Calculated properties

| compound | space group | functional | result |
|---|---|---|---|
| Y4NiPd3Si2 | Cm | r²SCAN | ρ 6.712 g/cc; average nearest-neighbor distance ⟨d_NN⟩ 2.653 Å; unit cell dimension a 6.889 Å; b lattice parameter 8.503 Å; c lattice constant 6.891 Å; conventional-cell β 104.5 ° |
| CaTeMoO6 | P-421m | r2SCAN+rVV10 | ρ 4.702 g/cc; average nearest-neighbor distance ⟨d_NN⟩ 1.863 Å; unit cell dimension a 5.328 Å; c lattice constant 8.947 Å; mean Ca–neighbor distance (6 nearest neighbors) 2.404 Å |
| Zr6BSb2 | P-62m | r²SCAN | ρ 7.166 g/cc; average nearest-neighbor distance ⟨d_NN⟩ 2.795 Å; unit cell dimension a 7.567 Å; c lattice constant 3.746 Å; mean Zr–neighbor distance (2 nearest neighbors) 2.773 Å |
| Cs2K2Ta3BiO12 | Fmmm | r²SCAN | ρ 7.772 g/cc; average nearest-neighbor distance ⟨d_NN⟩ 2.185 Å; unit cell dimension a 8.184 Å; b lattice parameter 11.56 Å; c lattice constant 11.63 Å; mean K–neighbor distance (12 nearest neighbors) 2.872 Å |
| Re2Al | I4/mmm | r²SCAN | ρ 15.57 g/cc; average nearest-neighbor distance ⟨d_NN⟩ 2.630 Å; mean Re–neighbor distance (8 nearest neighbors) 2.637 Å |
| EuZn2Ga2 | P4/nmm | GGA-PBEsol | ρ 7.551 g/cc; average nearest-neighbor distance ⟨d_NN⟩ 2.627 Å; mean Zn–neighbor distance (4 nearest neighbors) 2.526 Å |
| Li6P2Te7Se | Pm | GGA-PBEsol | ρ 4.011 g/cc; average nearest-neighbor distance ⟨d_NN⟩ 2.489 Å; unit cell dimension a 6.930 Å; b lattice parameter 8.703 Å; c lattice constant 7.384 Å; conventional-cell β 90.31 ° |
| Sc3CuO6 | P-1 | HSE | ρ 4.509 g/cc; average nearest-neighbor distance ⟨d_NN⟩ 1.947 Å; unit cell dimension a 3.264 Å; b lattice parameter 5.138 Å; c lattice constant 6.613 Å; mean Sc–neighbor distance (6 nearest neighbors) 2.145 Å |